- K3SbSe3 [P213], at 300 K: r2SCAN+rVV10 third- to second-order force ratio F3/F2 in percent at classical thermal displacements 27, four-phonon percentage of the total scattering rate of heat-carrying phonons 10, percentage contribution of tunneling to thermal conductivity 31